DFT results

Q: What does PBEsol give for CdHgC4N4Se2S2 (C2)?
A: The m_e* is 1.38 mₑ.

Task: estimate the PET-MAD-S 1.6 (machine-learned potential) result for Cd4SSeTe2 (R-3m) (at 1.5 GPa) (remark: without LO-TO splitting).
Answer: highest optical phonon frequency at Γ 204 1/cm

Task: estimate the r2SCAN+D3(BJ) result for tetraarsenic triselenide (As4Se3) (R-3m) (at 4.5 GPa).
Answer: a-axis lattice constant 3.717 Å, length of lattice vector c 36.46 Å, calculated density 6.129 g/cm³, average nearest-neighbor distance ⟨d_NN⟩ 2.585 Å, shortest As nearest-neighbour distance 2.502 Å and distance from As to its farthest first-shell neighbor 2.744 Å

Q: What does PBEsol give for Na2Cu2ZrTe4 (C2/m)?
A: The volume per atom is 24.8 Å³ per atom.

Q: What does rev-vdW-DF2 give for SiSbH (R3m)?
A: The VRH shear modulus G is 14.95 GPa, the Young's modulus (Voigt–Reuss–Hill average) is 35.79 GPa, the single-crystal elastic constant C11 is 88.96 GPa, the single-crystal elastic constant C12 is 19.29 GPa and the single-crystal elastic constant C13 is 10.02 GPa.

Q: What does PBEsol give for chromium manganese silicide (CrMn2Si) (Fm-3m)?
A: The incompressibility is 288 GPa.

Task: estimate the LDA result for magnesium zinc oxide (Mg4Zn3O7) (I4/mmm) (remark: doubtful: it includes the strain energy of another functional's geometry).
Answer: E_f -2.52 eV per atom

Q: What does PET-OMat-S (machine-learned potential) give for lithium indium antimonide (LiInSb) (P-3m1)?
A: The single-crystal elastic constant C44 is 14.78 GPa, the polycrystalline Poisson's ratio ν (Hill average) is 0.269, the polycrystalline longitudinal sound velocity is 3.312 km s⁻¹, the transverse sound velocity v_t of the polycrystalline aggregate is 1.862 km s⁻¹ and the Debye temperature Θ_D from the average sound velocity is 201.4 K.